Computed values

NaAgP6O16 [#1] / derived from HSE06, and from the study of self-trapping (r2SCAN+rVV10, with the carrier's self-interaction removed), with any spin-orbit correction / theoretical band gap (including any spin-orbit correction) minus the self-trapped hole level depth 2.74 eV
K4NaInS4 [#23] / derived from HSE06, and from the study of self-trapping (r2SCAN+rVV10, with the carrier's self-interaction removed), with any spin-orbit correction / theoretical band gap (including any spin-orbit correction) minus the self-trapped hole level depth 2.15 eV
InAs3O9 [#14] / derived from HSE06, and from the study of self-trapping (r2SCAN, with the carrier's self-interaction removed), with any spin-orbit correction / theoretical band gap (including any spin-orbit correction) minus the self-trapped hole level depth 2.26 eV
sodium digermanate [#14] / derived from HSE06, and from the study of self-trapping (r2SCAN, with the carrier's self-interaction removed), with any spin-orbit correction / theoretical band gap (including any spin-orbit correction) minus the self-trapped hole level depth 2.59 eV